First-principles data

- Pb₂OClF(001) covered by PbS(100), lattice match 2: r2SCAN+rVV10 with HSE06 band edges band offset VBM(PbS) − VBM(Pb₂OClF) 2.37 eV, band offset CBM(PbS) − CBM(Pb₂OClF) -0.525 eV
- ZrGeO₄(001) covered by TeO₂(100): r2SCAN+rVV10 with HSE06 band edges band offset VBM(TeO₂) − VBM(ZrGeO₄) 1.83 eV, band offset CBM(TeO₂) − CBM(ZrGeO₄) 0.131 eV
- Ba8Zr3Sb4O24 in I4/mmm: r2SCAN shear elastic modulus 86 GPa, elastic modulus 214 GPa
- MgH₂(110) covered by KLaO₂(0001): r2SCAN+rVV10 with HSE06 band edges band offset VBM(KLaO₂) − VBM(MgH₂) 4.10 eV, band offset CBM(KLaO₂) − CBM(MgH₂) 4.35 eV
- CaS(100) covered by SrBi₂Ta₂O₉(100): r2SCAN+rVV10 with HSE06 band edges band offset VBM(SrBi₂Ta₂O₉) − VBM(CaS) -1.38 eV, band offset CBM(SrBi₂Ta₂O₉) − CBM(CaS) -1.04 eV
- ZrSi₂(021) on TiC(100): r2SCAN+rVV10 work of separation 2.30 J m-2, minimum distance across the interface d_min 1.83 angstrom, Φ(ZrSi₂) − Φ(TiC) 0.286 eV
- TlIn₃Se₄ in I422: HSE06 HSE06 hole complexity factor 1.4, HSE06 hole effective mass along the lightest direction 0.33 m0, HSE06-calculated hole mass mh along the highest-mass direction 1.84 m0, HSE06 minimum direct VB1–VB2 splitting near the VBM 1.27 eV, assured hole Fermi surface complexity factor (HSE06) 1.4, assured hole density-of-states effective mass (HSE06) 0.56 m0
- Zn2Sn2As3N in C2: r2SCAN bulk modulus B0 75 GPa
- Fd-3m CoAl2O4(110) on Fd-3m Ge(110), fit 2: r2SCAN+rVV10 work of separation 1.28 J m-2, minimum distance across the interface d_min 1.92 angstrom, interfacial dipole -0.305 eV
- C2/m NbAs2(20-1) on I-42d CdSiAs2(110): r2SCAN+rVV10 minimum distance across the interface d_min 2.51 angstrom, interfacial dipole 0.649 eV
- P-4m2 InGaSb2(100) [zincblende (110)] on R-3m SnSb2Te4(0001): r2SCAN+rVV10 with HSE06 band edges band offset VBM(InGaSb₂) − VBM(SnSb₂Te₄) 0.457 eV, band offset CBM(InGaSb₂) − CBM(SnSb₂Te₄) 0.351 eV
- HfC(100) on Te₂SO₇(010): r2SCAN+rVV10 minimum distance across the interface d_min 2.22 angstrom, interfacial dipole -1.69 eV